We ran DFT (r2SCAN) on C₇GeSi₆Sn₂ [R3m, #160] and found that its lattice parameter along the a axis is 3.272 Å, its lattice constant c is 66.17 Å, its ρ is 4.569 g/cc and its mean NN distance is 1.957 Å. When Sr₅PbTe₆ (strontium lead telluride) [P-31m, #162] is calculated with DFT-PBEsol, the bulk modulus is 36 GPa. When the Sr-Co-Ni-Ga compound Sr₄CoNi₃Ga₈ [Cm, #8] is calculated with SevenNet-l3i5 (machine-learned potential), the atomic volume is 20.6 Å3/atom. When the Cd-Mn-Pd compound Cd₄MnPd₅ [P4/mmm, #123] (in the ferromagnetic phase) is calculated with DFT (r2SCAN), the mean density of states in a window of roughly ±0.4 eV centred on E_F is 0.290 states/eV per atom, the spin polarization around the Fermi energy is -8.73 % and the maximum local spin moment is 3.980 Bohr magnetons. We ran DFT-PBEsol on Ta₂Nb₂MoP₅ (tantalum niobium molybdenum phosphide) [P-6m2, #187] (P-6m2 ordered phase, 13% dissimilar pairs) and found that its atomic volume is 15.3 Å3/atom. When BaSiO3 [P212121] (-1.2% biaxial strain in the (001) plane) is calculated with HSE06+BSE, the reflectivity at 589 nm is 7.814 % and the n at 589 nm is 1.776. In experiments on unstrained BaSiO3 (P212121), the refractive index is 1.67. We ran GFN1-xTB (tight binding) on PtSSe [R-3m] (R-3m order with 25% unlike pairs) and found that its calculated band gap E_g is 0.20 eV. We ran CAM-B3LYP on MgMn2Cl6 [C2/m] (remark: not the ground state) and found that its maximum local spin moment is 4.562 Bohr magnetons. We ran mTASK on MgTiN₂ (magnesium titanium nitride) [R-3m, #166] and found that its calculated band gap E_g is 0.93 eV. When Pb2Hg2S3Se [R3m] is calculated with DFT (r2SCAN) (remark: doubtful: it includes the strain energy of another functional's geometry), the formation enthalpy is -0.34 eV/atom. When Sc4BAs2 [I4/mmm] is calculated with optB88-vdW, the formation enthalpy is -0.92 eV/atom. When C₇H₁₀O₅ [P2₁, #4] (at 3 gigapascals) is calculated with r²SCAN+D3(BJ) (remark: doubtful), the directionally averaged hole effective mass (harmonic mean) is 6.040 m0.